DFT results

1. (100)-oriented RbCuO$_2$ surface (#15), 15.9 Å slab: N12 theoretical min. direct gap 0.643 eV
2. (010)-oriented Ag$_2$HgGeS$_3$Se surface (#8), 4.0 Å slab: DFT-r2SCAN theoretical min. direct gap 2.215 eV
3. (001)-oriented InP surface (#136), 14.6 Å slab: HISS theoretical min. direct gap 1.782 eV; vs expt.: bulk InP (zincblende, F-43m): band gap 1.34 eV (300 K, direct)
4. Cs$_4$PtO$_4$, (010)-oriented film, approximately 13 Å thick, indexed in the ordered unit cell, with S on the outermost O sites: DFT-r2SCAN (remark: doubtful: the gap is so narrow that the bands may be crossed or inverted) theoretical min. direct gap 0.047 eV
5. (110)-oriented In$_6$P$_2$As$_3$Sb surface (#10), 3.4 Å slab: DFT-r2SCAN theoretical min. direct gap 0.334 eV
6. (100)-oriented ordered ZnS$_{0.6}$Se$_{0.4}$ surface (#44), 7.7 Å slab: sX-LDA theoretical min. direct gap 3.115 eV
7. (100)-oriented Ba$_2$SnBi$_2$ surface (#36), 7.0 Å slab: DFT-HSE06 theoretical min. direct gap 0.332 eV
8. K3OBr (P4/mbm), (101) surface, 10.6 Å film: DFT-HSE06 theoretical min. direct gap 1.460 eV